DFT results

AM05 run on Fe1 Mn1 Ni3 Pd2 Pt1 [Pm] (remark: doubtful: it includes the strain energy of another functional's geometry) finished: energy of mixing ΔE_mix (reference states: FePt2Pd2Ni3 and FeMn2Pd2Ni3, both in space group P2/m) = -8.079 meV per atom